At the DFT-HSE06 level, the Hf–Mg complex (Hf_Si–Mg_Si) in β-Si3N4 (P6_3/m, #176) (charge -1, spin 1/2, about Cs symmetry, nucleus: N with 3 Si at 1.72 to 1.74 Å, 2.73 Å from the atom with the most spin, mean of 2 alike) shows a ¹⁴N A-tensor eigenvalue of smallest magnitude of 0.48 MHz, a nitrogen-14 hyperfine interaction tensor eigenvalue with the middle absolute value of 0.51 MHz, a principal ¹⁴N hyperfine coupling constant of largest magnitude of 4.36 MHz and a core spin-polarisation contribution to the ¹⁴N Fermi contact term of -1.06 MHz.
At the DFT-HSE06 level, the N–Na complex (N_O–Na_Mg) in periclase (MgO) (charge +3, spin 1/2, about C1 symmetry, nucleus: N with 2 O at 1.36 to 1.37 Å, 3 Mg at 1.96 to 2.35 Å and 1 Na at 2.31 Å, part of the defect and with the most spin) shows a ¹⁴N A-tensor eigenvalue of smallest magnitude of 0.65 MHz, a nitrogen-14 hyperfine interaction tensor eigenvalue with the middle absolute value of 2.21 MHz, a principal ¹⁴N hyperfine coupling constant of largest magnitude of 110 MHz and a core spin-polarisation contribution to the ¹⁴N Fermi contact term of -35.7 MHz.
According to DFT-HSE06, the N–Sr complex (N_O–Sr_Zr) in monoclinic ZrO2 (charge +2, spin 1/2, on the O site with 3 Zr at a mean 2.09 Å, about C1 symmetry, nucleus: N with 2 O at 1.34 to 1.36 Å and 2 Zr at 2.41 to 2.63 Å, part of the defect and with the most spin) has a ¹⁴N A-tensor eigenvalue of smallest magnitude of 0.25 MHz, a nitrogen-14 hyperfine interaction tensor eigenvalue with the middle absolute value of 1.80 MHz, a principal ¹⁴N hyperfine coupling constant of largest magnitude of 121 MHz and a core spin-polarisation contribution to the ¹⁴N Fermi contact term of -39.6 MHz.
According to DFT-HSE06, Zr on Al's site next to interstitial H in wurtzite AlN (P63mc) (charge +1, spin 1/2, about Cs symmetry, nucleus: N with 4 Al at 1.89 to 1.90 Å, 2.29 Å from the atom with the most spin) (remark: this charge is never the stable one) has a ¹⁴N A-tensor eigenvalue of smallest magnitude of 4.89 MHz, a nitrogen-14 hyperfine interaction tensor eigenvalue with the middle absolute value of 4.96 MHz, a principal ¹⁴N hyperfine coupling constant of largest magnitude of 15.9 MHz and a core spin-polarisation contribution to the ¹⁴N Fermi contact term of -3.38 MHz.
At the DFT-HSE06 level, the C–vacancy complex (C_N–v_N) in c-BN (charge -1, spin 1/2, about Cs symmetry, nucleus: N with 4 B at 1.53 to 1.58 Å, 4.01 Å from the atom with the most spin, mean of 2 alike) shows a ¹⁴N A-tensor eigenvalue of smallest magnitude of 8.55 MHz, a nitrogen-14 hyperfine interaction tensor eigenvalue with the middle absolute value of 8.65 MHz, a principal ¹⁴N hyperfine coupling constant of largest magnitude of 11.7 MHz and a core spin-polarisation contribution to the ¹⁴N Fermi contact term of -0.58 MHz.
At the DFT-HSE06 level, the Ge–Mn complex (Ge_Ga–Mn_Ga) in wurtzite GaN (charge 0, spin 5/2, about C1 symmetry, nucleus: N with 1 Ge at 1.83 Å, 2 Ga at 1.94 to 1.95 Å and 1 Mn at 2.11 Å, 2.11 Å from the atom with the most spin) shows a ¹⁴N A-tensor eigenvalue of smallest magnitude of 0.96 MHz, a nitrogen-14 hyperfine interaction tensor eigenvalue with the middle absolute value of 1.10 MHz, a principal ¹⁴N hyperfine coupling constant of largest magnitude of 2.13 MHz and a core spin-polarisation contribution to the ¹⁴N Fermi contact term of -0.21 MHz.
At the DFT-HSE06 level, Sc substituting for Si in Si2N2O (Cmc2_1, #36) (charge +1, spin 1, about C1 symmetry, nucleus: N with 2 Si at 1.73 Å and 1 Sc at 2.08 Å, 3.0 Å from the atom with the most spin) shows a ¹⁴N A-tensor eigenvalue of smallest magnitude of -6.50 MHz, a nitrogen-14 hyperfine interaction tensor eigenvalue with the middle absolute value of -6.89 MHz, a principal ¹⁴N hyperfine coupling constant of largest magnitude of 45.9 MHz and a core spin-polarisation contribution to the ¹⁴N Fermi contact term of -17.2 MHz.